Computed values

Formula & Symmetry & Case & Theory & Remark & Result \\
\hline
4H-carborundum & - & Si vacancy adjacent to a vanadium dopant on a Si site, 4H polytype, charge -1, spin 1, on the hexagonal site of Si and the quasi-cubic site of Si, about Cs symmetry, nucleus: V with 4 C at 1.77 to 2.01 Å, part of the defect, 3.1 Å from the atom with the most spin & HSE & transition-metal guests' couplings missed their lab check; the orbital term is left out, and may be large & isotropic ⁵¹V hyperfine coupling constant 0.65 MHz; dipolar ⁵¹V hyperfine coupling T (A∥ = a$_{iso}$ + 2T) 4.28 MHz \\
quartz (silicon(IV) oxide) & P3$_{2}$21, No. 154 & Ge dopant on a Si site adjacent to a B dopant on a Si site, μ$_{tot}$(q = +1) = 2 μB, μ$_{tot}$(q = 0) = 1 μB, q = 0 in a metastable atomic configuration & DD-r2SCAN & such barriers missed their lab check, and real ones can be far lower & Marcus barrier for hole capture in charge state 0 0.01 eV \\
In-Ga-Zn oxide (amorphous, 10:1:1 metal atomic ratio) & - & O atom (bonded to 3 In and 1 Zn; 3.02 Å from the defect) at an O vacancy holding one H (charge +1; as H on metal; the missing O was bonded to 3 In and 1 Zn; nearest metals In at 2.2 Å, In at 2.3 Å, Zn at 2.7 Å, In at 2.7 Å and Zn at 3.6 Å) & LAK on r2SCAN geometries & such values missed their lab check; a learned potential made the glass & electric quadrupole coupling constant C_Q of the O-17 nucleus -2.89 MHz \\
α-AlF3(01-12) at its fivefold site & - & ligand transfer F* + AlCl(CH3)2 → Cl* + AlF(CH3)2, which hands Cl to a top Al atom (originally bonded to 5 F; already with 1 Cl in place of as many F), 1.92 nm² cell & HSE06-D3(BJ)//r2SCAN+rVV10 & r2SCAN+rVV10 missed its lab check on barriers; a lower path may exist; other bonds change too; the products lie above the transition state; the saddle covers only part of the step; the saddle may be that of another motion & barrier height measured from the initial state of the reaction path 0.14 eV; ΔE$_{TS}$ (relative to the separated reactants) -1.24 eV \\